Calculated properties

Task: estimate the rev-vdW-DF2 on r2SCAN+rVV10 geometries result for one Fe atom on a free-standing pristine PtSe₂ monolayer with the octahedral 1T structure (remark: the same calculation in r2SCAN+rVV10 missed its lab check).
Answer: E_ads at the most favorable site, referenced to the isolated atom, positive for binding 2.99 eV

Task: estimate the r2SCAN+rVV10 result for one Na atom on free-standing monolayer 1H-MoS2 with a vacancy of one Mo and all its six S neighbours (remark: this method missed its lab check; the empty opening is metastable).
Answer: E_ads at the most favorable site, referenced to the isolated atom, positive for binding 3.17 eV, energy at the top of the pass-through barrier, relative to the atom far from the sheet -2.66 eV, energy relative to bulk Na at its deepest site -2.04 eV, saddle-point energy for Na permeation through the sheet, relative to bulk Na -1.53 eV, ΔE_min (ref. adatom on pristine sheet) -1.68 eV and transition-state energy of through-layer migration, adatom on the pristine layer as reference -1.17 eV